Calculated properties

Na4Ag2SbBi in Amm2; DFT-PBEsol; lattice constant a 5.740 Å; lattice constant b 9.310 Å; lattice constant c 7.831 Å; density 5.066 g/cm³; mean distance to the nearest neighbour 2.948 Å; mean distance from Na to its 15 nearest neighbours 3.551 Å
NbW2ReSe8 in Imm2; r2SCAN+rVV10; lattice constant a 3.311 Å; lattice constant b 26.28 Å; lattice constant c 5.744 Å
Ag2Cu3Al2 in P3m1; DFT-r2SCAN; lattice constant a 2.791 Å; lattice constant c 29.67 Å
CaSnSeO6 in P312; DFT-r2SCAN; lattice constant a 5.129 Å; lattice constant c 5.007 Å; density 4.858 g/cm³; mean distance to the nearest neighbour 1.906 Å; mean distance from Se to its 6 nearest neighbours 1.815 Å